Simulation summary

Q: What does r²SCAN with HSE06 band edges give for Pt on Nb's site in ferroelectric LiNbO3 (R3c) (in the growth that favours it most, with chemical potentials relative to the elements of -0.03 eV for Pt and -7.72 eV for Nb) (remark: not checked against measurements)?
A: The formation energy in the +4 charge state with the Fermi level at the valence band maximum is -2.28 eV, the formation energy in the +3 charge state with the Fermi level at the valence band maximum is -1.76 eV, the formation energy in the +2 charge state with the Fermi level at the valence band maximum is -1.08 eV, the formation energy in the +1 charge state with the Fermi level at the valence band maximum is 0.33 eV, the formation energy in the 0 charge state with the Fermi level at the valence band maximum is 1.98 eV and the formation energy in the -1 charge state with the Fermi level at the valence band maximum is 3.88 eV.

Q: What does r²SCAN molecular dynamics give for one impact of a neutral 25 eV Ar atom on MgO(100) surface without adsorbates (normal incidence, aimed 0.1 Å from the highest atom (O), path passing 0.09 Å from O at the top and 0.10 Å from Mg 2.1 Å below the top, slab at 0 K) (remark: the total energy wasn't well conserved; one trajectory, not a mean)?
A: The final kinetic energy of the remaining atoms after 218 fs is 7.77 eV, the final ΔE_pot (t = 218 fs) is 8.63 eV and the cumulative energy removed by heat-bath damping at the end of the run (t = 218 fs) is 5.92 eV.

Q: What does r²SCAN ΔSCF on r²SCAN+rVV10 geometries give for a C atom (in CH3O; bonded to 3 H and O) of reacted MeOH (split into CH3O (on Y) and H (on O)) on bare (111) surface of cubic bixbyite Y2O3 (adsorbed at an areal density of 0.52/nm²) (remark: not checked against measurements; other products may be lower)?
A: The C 1s ΔBE vs. C bonded to 3 H and O in MeOH gas is -1.21 eV, the initial-state part of the C 1s shift (relative to C bonded to 3 H and O in gaseous MeOH) is 0.44 eV and the final-state (screening) part of the C 1s shift (relative to C bonded to 3 H and O in gaseous MeOH) is -1.65 eV.

Task: estimate the HSE06 on r²SCAN+rVV10 geometries result for monoclinic (P21/c) Hf0.5Zr0.5O2 with Y on 12.5% of the cation sites and compensating vacancies on 3.12% of the O sites (clamped to the polar phase's (001) plane at +2% biaxial strain, in its own lowest orientation, one quasi-random Hf14Zr14Y4O62 cell) (remark: not checked against measurements).
Answer: relative energy (polar Pca2_1 film = 0) -67.8 meV per formula unit

Task: estimate the rev-vdW-DF2 result for the reaction SiH4* + F* → SiH3* + HF* on Si-terminated TaSi2(10-12) precovered with 15.7 F per nm² (slab area 1.53 × 10⁻¹⁴ cm² per cell) (remark: this method missed its lab check on clean surfaces' barriers; the layer has a lower arrangement that the search missed; the surface itself rearranges; the layer rearranges into a lower form than its reference; the search may have missed a lower arrangement of the layer; may include a further rebuilding of the surface; a lower path, on which other bonds change too, may exist; it binds differently on the clean surface).
Answer: transition-state energy relative to that on the clean surface, both referenced to the gas phase 1.25 eV

Task: estimate the hybrid DFT (HSE06) result for B on Al's site next to interstitial H in wurtzite AlN (P63mc) (charge 0, spin 1/2, about Cs symmetry, nucleus: N with 1 B at 1.60 Å and 3 Al at 1.92 to 1.93 Å, 1.6 Å from the atom with the most spin, mean of 2 alike) (remark: this charge is never the stable one).
Answer: ¹⁴N HFC principal value Aii (lowest in magnitude) 6.02 MHz, ¹⁴N principal hyperfine coupling constant (middle by magnitude) 6.52 MHz, ¹⁴N hyperfine A-tensor eigenvalue with the largest absolute value 13.6 MHz and core-polarization contribution to the ¹⁴N isotropic hyperfine coupling constant -1.29 MHz

Task: estimate the DD-r²SCAN result for substitutional W in cubic diamond (C) (net spin moment: 1 μB for charge -1, 0 μB for charge -2, metastable defect configuration for charge -1) (remark: from an extrapolated curve; such barriers missed their lab check, and real ones can be far lower).
Answer: classical electron capture barrier at charge -1 from the configuration coordinate diagram 1.73 eV

Q: What does hybrid DFT (HSE06) give for F on O's site next to Ti on Hf's site in HfO2 (Pca21) (charge -1, spin 1, on the O site with 3 Hf at a mean 2.10 Å, about C1 symmetry, nucleus: Hf with 7 O at 2.06 to 2.23 Å, 3.32 Å from the atom with the most spin) (remark: the electron may be partly the host's own)?
A: The spin density integrated over the atom's Voronoi cell is 0.010 electrons and the Nd↑ − Nd↓ in the atom's PAW sphere is 0.009 electrons.

Task: estimate the DD-r²SCAN result for Al on the Si site next to Mg on the Si site in α-quartz SiO2 (most stable geometry for each charge state) (remark: depends on the cell's size; not checked against measurements).
Answer: lowest principal value of the elastic dipole tensor for q = -1, EF = E_VBM (positive = expansive) -10.9 eV, median eigenvalue of Pij for q = -1 and EF = Ev (positive = lattice expansion) 11.7 eV and highest elastic dipole principal value for the defect with charge -1, Fermi level at the top of the valence band (expansion positive) 17.5 eV

Q: What does DFT (PBEsol) give for the band of the Ga-O stretch of O bonded to Ga and Si (mixed with the Si-O stretch of O bonded to Ga and Si; one mode per cell) at the reacting site after the step O-H* + SiH3(NiPr2) → O-SiH3* + HNiPr2 on InGaZnO4 (amorphous, surface OH: 6.9 nm⁻²) (computational cell 1.2 nm² in area) (remark: one small patch, and a learned potential made the glass; the product may have lower forms)?
A: The mean internuclear distance r of the bonds taking part in the stretch is 1.796 Å.

Q: What does r²SCAN with HSE06 band edges give for interstitial N in ZrSiO4 (I41/amd) (remark: a lower state may be missing; the guest may have taken a host atom's site; the host's gap may be too narrow)?
A: The (−/3−) transition level above the valence band is 4.35 eV and the (−/3−) transition level below the conduction band is 2.10 eV.

Q: What does PBEsol on r²SCAN geometries give for Ca on the Al site in AlV2C (P63/mmc) (remark: not checked against measurements)?
A: The heat of solution of calcium (references: bulk Ca and bulk Al) is 2.91 eV.

Task: estimate the HSE06-D3(BJ)//r²SCAN+rVV10 result for the reaction OH* + EtSH → SEt* + H2O (surface group's replacement) on hydroxylated α-Al2O3(0001), with 15.3 bridging OH per nm² (1.37 nm² cell) (remark: not checked against measurements; a lower path may exist; the path ends above the lowest product, and the step's own rise may be far lower; the product isn't quite the equation's).
Answer: ΔE‡_overall, largest rise from any state to a subsequent one, desorption step included 2.97 eV

Q: What does DFT-LDA give for two WSSe layers sliding from AbA BcB to AbA CaC stacking, the top one S-W-Se and the bottom one Se-W-S from below (-4% equibiaxial strain, bottom-up stacking notation, uppercase anions) (remark: not checked against measurements; the LDA lacks long-range dispersion)?
A: The interlayer BE is 12.22 meV/Å².

Task: estimate the RPBE//r²SCAN+rVV10 result for the ligand transfer F* + SiCl3(CH3) → Cl* + SiFCl2(CH3), which hands Cl to a top Si atom (originally bonded to 3 N and 1 F) on β-Si3N4(0001) at a coverage of 6.0 F nm⁻² plus 6.0 NH nm⁻² (periodic surface cell, 1.50 nm² in area) (remark: not checked against measurements).
Answer: E_ads of the reactant prior to reaction (more negative = stronger binding) 0.23 eV, overall reaction energy, separated reactants to separated products 0.25 eV, E(adsorbed products) − E(separated reactants) 0.58 eV and desorption energy of the product molecule -0.33 eV

Task: estimate the ωB97M-V//ωB97X-D3(BJ) result for the gas-phase protolysis Al(CH3CH(CH3)O)(CH3)2 + HI → Al(CH3CH(CH3)O)(CH3)I + CH4 (remark: this method missed its lab check on activation energies).
Answer: enthalpy of activation at 298 K (singlet pathway, from separated reactants) 17.4 kJ mol⁻¹